Calculated properties

crystal & space group & system & theory & remark & result \\
\hline
NiP2 & No. 58 & Cu_Ni, 1 out of 8 & MS1 & doubtful: it includes the strain energy of another functional's geometry & energy of substitution 1.9 eV \\
(110)-oriented MnAgZn surface & No. 129 & d_slab = 3.9 Å & DFT-LDA & - & D(E) averaged from about 0.2 eV below to about 0.2 eV above EF 0.860 states/eV per atom \\
Ag4Al5 & P-1 & (100) surface, 8.1 Å film & MS-B86bl & doubtful: it includes the strain energy of another functional's geometry & surface energy σ 1.0 J/m² \\
Hf2Ti2VN5 & No. 166 & P_N (next to 6 Hf), doped with 6.67% phosphorus & BEEF-vdW & doubtful: the run may have ended in a false, metastable or unconverged electronic or spin state & cell spin magnetic moment 0.002 μ_B; max. atomic spin moment ms 0.001 μ_B \\
ordered HfS1.5Se0.5 & No. 11 & two-dimensional (2D) nanosheet, 2-layer stack & r²SCAN+rVV10 & - & electron affinity 5.1 eV \\
Ca2Pt3NiSi4 & No. 115 & neutral Vac_Si (site 2 of 3), supercell size: 30 atoms & r2SCAN meta-GGA & - & mean radial shift ⟨Δr⟩ of the defect's first neighbours (negative if inward) 0.018 Å; maximum atomic displacement in the host lattice 0.069 Å \\
MoPd2Au2 & P-3m1 & - & r²SCAN+SOC & - & D(E) averaged from about 0.2 eV below to about 0.2 eV above EF 0.732 states/eV per atom \\
Ti2V6C4As3P & No. 8 & - & GGA-PBEsol & - & formation energy referenced to the P3m1 phases of TiV3C2P2 and TiV3C2As2 5.607 meV atom⁻¹ \\
PtAu4 & No. 87 & neutral Pt_i, supercell size: 30 atoms & OFR2 & - & D(E) averaged from about 0.4 eV below to about 0.4 eV above EF 0.415 states/eV per atom \\
CrCo & Pmma & (001) surface, 4.3 Å film & r2SCAN meta-GGA & - & vacuum work function 4.6 eV \\
Ni2GeO4 & Fd-3m & H substituting for O, 1 in 16 & HSE06 hybrid DFT & doubtful: it includes the strain energy of another functional's geometry & energy of substitution 4.1 eV \\
Ba2SnBiO6 & Fm-3m & - & r2SCAN meta-GGA & - & volume 15 A^3/atom \\
(010)-oriented Au3In5Sb surface & No. 44 & d_slab = 20.9 Å & BEEF-vdW & - & surface energy σ 0.4 J/m² \\
MoSi2-type Ti2Pd & I4/mmm & W substituting for Pd, 1 in 9 & HSE06 hybrid DFT & - & D(E) averaged from about 0.4 eV below to about 0.4 eV above EF 0.526 states/eV per atom \\
(101)-oriented Mg4GaSn surface & No. 123 & d_slab = 7.6 Å & HSE06 hybrid DFT & - & computed electronic band gap 0.0 eV \\
(101)-oriented AgZn4 surface & No. 139 & d_slab = 8.2 Å & r2SCAN meta-GGA & - & D(E) averaged from about 0.2 eV below to about 0.2 eV above EF 0.347 states/eV per atom \\